DFT results

According to DD-RSH-CAM, Hf on Zn's site in zinc-blende ZnS [F-43m] has a zero phonon line (hole capture at charge +1) of 2.56 eV, a relaxation energy (hole capture at charge +1) of 0.39 eV, a mean phonon energy (hole capture at charge +1) of 39 meV, a lower bound on the Huang Rhys factor (hole capture at charge +1) of 10.0, a classical barrier to nonradiative capture (hole capture at charge +1) of 3.04 eV and an emission peak if radiative (hole capture at charge +1) of 2.17 eV. At the r²SCAN with HSE06 band edges level, a B-on-O substitution (BO) in alpha-Al2O3 [R-3c, No. 167] shows a zero phonon line (electron capture at charge +3) of 4.18 eV and a relaxation energy (electron capture at charge +3) of 3.11 eV. According to HSE06, Nb on Bi's site in rhombohedral Bi2Se3 [R-3m] (remark: this method missed its lab check on levels) has a zero phonon line (hole capture at charge +1) of 0.62 eV, a relaxation energy (hole capture at charge +1) of 0.22 eV, a mean phonon energy (hole capture at charge +1) of 20 meV, a lower bound on the Huang Rhys factor (hole capture at charge +1) of 10.8, a classical barrier to nonradiative capture (hole capture at charge +1) of 0.19 eV and an emission peak if radiative (hole capture at charge +1) of 0.40 eV. According to r²SCAN+rVV10 with HSE06 band edges, O at an interstitial site (O_i) in ordered GeSe0.25S0.75 [P-1, No. 2] (chemically ordered alloy) (remark: a lower state may be missing) has a zero phonon line (electron capture at charge -1) of 0.96 eV and a relaxation energy (electron capture at charge -1) of 0.79 eV. At the r²SCAN with HSE06 band edges level, a Fe-on-Mg substitution (FeMg) in ordered Mg0.5Zn0.5O [Pmc21, No. 26] (chemically ordered alloy) (remark: this method missed its lab check on levels) shows a zero phonon line (hole capture at charge 0) of 3.30 eV, a relaxation energy (hole capture at charge 0) of 0.91 eV, a mean phonon energy (hole capture at charge 0) of 65 meV, a lower bound on the Huang Rhys factor (hole capture at charge 0) of 14.0, a classical barrier to nonradiative capture (hole capture at charge 0) of 1.56 eV and an emission width at 300 K (hole capture at charge 0) of 0.62 eV. At the HSE06 level, a Sn-on-In substitution (SnIn) in ordered In0.5Al0.5P [P-4m2, No. 115] (remark: a lower state may be missing; a charge may not be stable; this method missed its lab check on levels) shows a zero phonon line (hole capture at charge 0) of 2.11 eV, a relaxation energy (hole capture at charge 0) of 0.14 eV, a mean phonon energy (hole capture at charge 0) of 40 meV, a lower bound on the Huang Rhys factor (hole capture at charge 0) of 3.6, a classical barrier to nonradiative capture (hole capture at charge 0) of 6.71 eV and an emission peak if radiative (hole capture at charge 0) of 1.97 eV. According to HSE06, a Mn-on-Nb substitution (MnNb) in ferroelectric LiNbO3 (remark: this method missed its lab check on levels) has a zero phonon line (hole capture at charge -2) of 2.79 eV, a relaxation energy (hole capture at charge -2) of 1.23 eV, a mean phonon energy (hole capture at charge -2) of 75 meV, a lower bound on the Huang Rhys factor (hole capture at charge -2) of 16.4, a classical barrier to nonradiative capture (hole capture at charge -2) of 0.49 eV and an emission peak if radiative (hole capture at charge -2) of 1.56 eV. At the HSE06 level, a Ti-on-Al substitution (TiAl) in ordered AlSb0.125As0.875 [F-43m, No. 216] (ordered-alloy host, Wyckoff position 16e, coordinated by 4 As atoms (mean bond length 2.48 Å)) (remark: this method missed its lab check on levels) shows a zero phonon line (electron capture at charge +1) of 1.37 eV, a relaxation energy (electron capture at charge +1) of 0.17 eV, a mean phonon energy (electron capture at charge +1) of 36 meV, a lower bound on the Huang Rhys factor (electron capture at charge +1) of 4.8, a classical barrier to nonradiative capture (electron capture at charge +1) of 2.09 eV and an emission peak if radiative (electron capture at charge +1) of 1.20 eV. At the r²SCAN with HSE06 band edges level, Mo on Zn's site in zinc-blende ZnSe [F-43m] shows a zero phonon line (electron capture at charge +2) of 1.51 eV, a relaxation energy (electron capture at charge +2) of 0.35 eV, a mean phonon energy (electron capture at charge +2) of 20 meV, a lower bound on the Huang Rhys factor (electron capture at charge +2) of 17.2, a classical barrier to nonradiative capture (electron capture at charge +2) of 0.97 eV and an emission width at 300 K (electron capture at charge +2) of 0.32 eV. According to DD-RSH-CAM, a Pd-on-Zr substitution (PdZr) in ordered Hf0.5Zr0.5O2 [P21, No. 4] (chemically ordered alloy) has a zero phonon line (electron capture at charge -1) of 3.79 eV, a relaxation energy (electron capture at charge -1) of 1.47 eV, a mean phonon energy (electron capture at charge -1) of 73 meV, a lower bound on the Huang Rhys factor (electron capture at charge -1) of 20.0, a classical barrier to nonradiative capture (electron capture at charge -1) of 0.92 eV and an emission peak if radiative (electron capture at charge -1) of 2.32 eV. According to DD-RSH-CAM, interstitial C in gamma-InSe [R3m] (remark: a lower state may be missing; this method missed its lab check on levels) has a zero phonon line (hole capture at charge -1) of 0.75 eV, a relaxation energy (hole capture at charge -1) of 0.34 eV and an emission peak if radiative (hole capture at charge -1) of 0.42 eV. At the DD-RSH-CAM level, Fe at an interstitial site (Fe_i) in zinc-blende ZnTe (remark: a lower state may be missing; this method missed its lab check on levels) shows a zero phonon line (electron capture at charge +2) of 1.52 eV, a relaxation energy (electron capture at charge +2) of 0.19 eV, a mean phonon energy (electron capture at charge +2) of 22 meV, a lower bound on the Huang Rhys factor (electron capture at charge +2) of 8.9, a classical barrier to nonradiative capture (electron capture at charge +2) of 2.30 eV and an emission peak if radiative (electron capture at charge +2) of 1.33 eV. At the r²SCAN with HSE06 band edges level, a N-on-O substitution (NO) in WO3 [P21/c, No. 14] (Wyckoff position 4e, coordinated by 2 W at 1.97 Å on average) (remark: this method missed its lab check on levels) shows a zero phonon line (electron capture at charge 0) of 1.59 eV, a relaxation energy (electron capture at charge 0) of 0.95 eV, a mean phonon energy (electron capture at charge 0) of 76 meV, a lower bound on the Huang Rhys factor (electron capture at charge 0) of 12.6 and a classical barrier to nonradiative capture (electron capture at charge 0) of 0.11 eV. According to r²SCAN with HSE06 band edges, Ti on Al's site in luzonite Ga3AlAs4 [P-43m] (an ordered alloy) (remark: this method missed its lab check on levels) has a zero phonon line (electron capture at charge +1) of 0.98 eV, a relaxation energy (electron capture at charge +1) of 0.10 eV and an emission width at 300 K (electron capture at charge +1) of 0.17 eV. According to HSE06, Pb on Zr's site in ZrSiO4 [I41/amd] (remark: a charge may not be stable) has a zero phonon line (hole capture at charge -1) of 3.49 eV, a relaxation energy (hole capture at charge -1) of 1.11 eV, a mean phonon energy (hole capture at charge -1) of 79 meV, a lower bound on the Huang Rhys factor (hole capture at charge -1) of 14.2, a classical barrier to nonradiative capture (hole capture at charge -1) of 1.27 eV and an emission peak if radiative (hole capture at charge -1) of 2.37 eV. According to HSE06, Fe on Hf's site in monoclinic HfO2 [P21/c] (remark: this method missed its lab check on levels) has a zero phonon line (hole capture at charge -2) of 3.53 eV, a relaxation energy (hole capture at charge -2) of 0.94 eV, a mean phonon energy (hole capture at charge -2) of 72 meV, a lower bound on the Huang Rhys factor (hole capture at charge -2) of 13.1, a classical barrier to nonradiative capture (hole capture at charge -2) of 1.78 eV and an emission peak if radiative (hole capture at charge -2) of 2.59 eV. At the r²SCAN with HSE06 band edges level, a Pd-on-Ti substitution (PdTi) in rhombohedral BaTiO3 [R3m, No. 160] (remark: a charge may not be stable) shows a zero phonon line (hole capture at charge -1) of 2.08 eV, a relaxation energy (hole capture at charge -1) of 0.84 eV, a mean phonon energy (hole capture at charge -1) of 68 meV, a lower bound on the Huang Rhys factor (hole capture at charge -1) of 12.4, a classical barrier to nonradiative capture (hole capture at charge -1) of 0.46 eV and an emission width at 300 K (hole capture at charge -1) of 0.60 eV. At the HSE06 level, Pd at an interstitial site (Pd_i) in GeAsSe [Pnna, No. 52] (remark: a lower state may be missing; this method missed its lab check on levels) shows a zero phonon line (electron capture at charge +1) of 1.47 eV, a relaxation energy (electron capture at charge +1) of 0.33 eV, a mean phonon energy (electron capture at charge +1) of 12 meV, a classical barrier to nonradiative capture (electron capture at charge +1) of 1.00 eV, an emission peak if radiative (electron capture at charge +1) of 1.14 eV and an emission width at 300 K (electron capture at charge +1) of 0.31 eV. According to r²SCAN with HSE06 band edges, a Re-on-Al substitution (ReAl) in ordered In0.25Al0.75P [P-43m, No. 215] (chemically ordered alloy) has a zero phonon line (electron capture at charge +1) of 1.39 eV, a relaxation energy (electron capture at charge +1) of 0.11 eV and an emission width at 300 K (electron capture at charge +1) of 0.18 eV. According to HSE06, Fe at an interstitial site (Fe_i) in ordered In0.75Al0.25As [P-43m, No. 215] (chemically ordered alloy) (remark: a lower state may be missing; this method missed its lab check on levels) has a zero phonon line (hole capture at charge +1) of 0.76 eV, a relaxation energy (hole capture at charge +1) of 0.62 eV, a mean phonon energy (hole capture at charge +1) of 15 meV, a lower bound on the Huang Rhys factor (hole capture at charge +1) of 41.7 and a classical barrier to nonradiative capture (hole capture at charge +1) of 0.01 eV. At the DD-RSH-CAM level, a Zr-on-Mg substitution (ZrMg) in normal spinel MgAl2O4 shows a zero phonon line (hole capture at charge +1) of 6.58 eV, a relaxation energy (hole capture at charge +1) of 1.39 eV, a mean phonon energy (hole capture at charge +1) of 92 meV, a lower bound on the Huang Rhys factor (hole capture at charge +1) of 15.1, a classical barrier to nonradiative capture (hole capture at charge +1) of 4.87 eV and an emission peak if radiative (hole capture at charge +1) of 5.20 eV. According to HSE06, a Pd-on-Al substitution (PdAl) in ordered Sc0.125Al0.875N [Cm, No. 8] (ordered alloy, Wyckoff position 2a, coordinated by 4 N at an average distance of 1.91 Å) has a zero phonon line (hole capture at charge -2) of 3.17 eV, a relaxation energy (hole capture at charge -2) of 0.59 eV, a mean phonon energy (hole capture at charge -2) of 68 meV, a classical barrier to nonradiative capture (hole capture at charge -2) of 2.86 eV, an emission peak if radiative (hole capture at charge -2) of 2.59 eV and an emission width at 300 K (hole capture at charge -2) of 0.50 eV. According to DD-RSH-CAM, a C-on-In substitution (CIn) in ordered In0.25Al0.75As [P-43m, No. 215] (chemically ordered alloy) (remark: this method missed its lab check on levels) has a zero phonon line (hole capture at charge 0) of 1.42 eV, a relaxation energy (hole capture at charge 0) of 0.21 eV, a mean phonon energy (hole capture at charge 0) of 32 meV, a lower bound on the Huang Rhys factor (hole capture at charge 0) of 6.7, a classical barrier to nonradiative capture (hole capture at charge 0) of 1.69 eV and an emission peak if radiative (hole capture at charge 0) of 1.20 eV. At the HSE06 level, F on O's site in monoclinic ZrO2 [P21/c] (on the 4e site with 3 Zr + 1 O neighbours at a mean 2.21 Å) (remark: this method missed its lab check on levels) shows a zero phonon line (hole capture at charge 0) of 5.13 eV, a relaxation energy (hole capture at charge 0) of 0.84 eV, a mean phonon energy (hole capture at charge 0) of 69 meV, a lower bound on the Huang Rhys factor (hole capture at charge 0) of 12.2, a classical barrier to nonradiative capture (hole capture at charge 0) of 5.49 eV and an emission peak if radiative (hole capture at charge 0) of 4.29 eV.